At the TM level, Si_P in AuKRbP (Ama2, #40) (site fraction 1/8) (remark: doubtful: it includes the strain energy of another functional's geometry) shows a substitution energy E_sub of 1.65 eV. At the PET-OMAD-S (machine-learned potential) level, Ta_Ti in A15 PtTi3 (site fraction 1/24) shows a substitution energy E_sub of 0.27 eV. At the GGA-PBEsol level, Pt substituting for Pd in SrPdZnGe2 (I-4m2) (1 in 5) shows a substitution energy E_sub of -0.07 eV. According to r²SCAN+SOC, Au_Zn (11-fold site) in Zn6Pt4La (P-6m2, #187) (site fraction 1/18) (remark: doubtful: it includes the strain energy of another functional's geometry) has a substitution energy E_sub of 0.67 eV. According to r²SCAN+rVV10, Se_Bi in Bi2Mn2Ba (I4/mmm, #139) (site fraction 1/10) (remark: not the ground state; doubtful: it includes the strain energy of another functional's geometry) has a substitution energy E_sub of -1.30 eV. According to GGA-PBEsol, Tl substituting for In in Hf2Ir2Co2InGa (P-4m2) (1 in 4) has a substitution energy E_sub of 1.13 eV. According to SOGGA, Hf substituting for W (site 3 of 3) in Ti5W3C4 (R3m) (1 in 12) (remark: doubtful: it includes the strain energy of another functional's geometry) has a substitution energy E_sub of -0.77 eV. At the r²SCAN level, Pd_Pt in Ga3PtZr4 (Pmm2, #25) (site fraction 1/4) shows a substitution energy E_sub of 1.07 eV.